We ran rSCAN on an ultrathin sheet of germanium monotelluride (biaxial strain ε∥ = -1%) and found that its ionization energy is 4.2 eV. We ran PW91 on an ultrathin sheet of InGaS2 (biaxial strain ε∥ = -3%) (remark: doubtful) and found that its ionization energy is 6.4 eV. When an ultrathin sheet of gallium(II) telluride is calculated with DFT-PBE, the ionization energy is 5.3 eV. When an ultrathin sheet of NbWReS6 (uniaxial ΔL/L0 = +1% along the in-plane direction orthogonal to a shortest lattice vector) is calculated with HSE06@PBE, the ionization energy is 6.0 eV. When an ultrathin sheet of ZrSnO4 is calculated with DFT-PBE, the ionization energy is 7.9 eV. When an ultrathin sheet of bismuth triselenide is calculated with HSE06@PBE, the ionization energy is 6.3 eV. We ran DFT (LDA) on an ultrathin sheet of molybdenum(IV) selenide and found that its ionization energy is 5.6 eV. We ran DFT-PBEsol on an ultrathin sheet of WMoO6 (remark: doubtful) and found that its ionization energy is 8.2 eV. When an ultrathin sheet of WSeTe (biaxial strain ε∥ = +2.4%) is calculated with DFT (LDA) (remark: doubtful), the ionization energy is 5.6 eV. When an ultrathin sheet of cadmium(II) iodide is calculated with revPBE+D3(BJ), the ionization energy is 6.2 eV. When a sheet of Ge2SeTe (+2% biaxial strain in its plane) is calculated with DFT-r2SCAN, the ionization energy is 4.6 eV. When an ultrathin sheet of InGaSe2 (uniaxial ΔL/L0 = +0.8% along the in-plane direction orthogonal to a shortest lattice vector) is calculated with DFT-PBE (remark: doubtful), the ionization energy is 5.8 eV.